DFT results

| compound | symmetry | system | theory | calculated VBM–CBM gap [eV] |
|---|---|---|---|---|
| Zn2PAs3 | Cmc21 | - | LDA | 0.20 |
| Al3Co3Ta2 | No. 99 | - | AM05 | 0.00 |
| Co4HfGe6 | No. 121 | - | HSE | 0.00 |
| MoOs3 | Pmmn | - | HSE | 0.00 |
| Al3Cu2CoTaScLi | No. 6 | +1.6% equibiaxial strain in (001) | HSE | 0.00 |
| Hf2VIn | P4/mmm | +0.5% biaxial strain in the (001) plane | r²SCAN | 0.00 |
| Bi2O2Te | No. 139 | - | HSE12s | 0.27 |
| Y2Ni2Al | Immm | - | PBEsol+DMFT | 0.00 |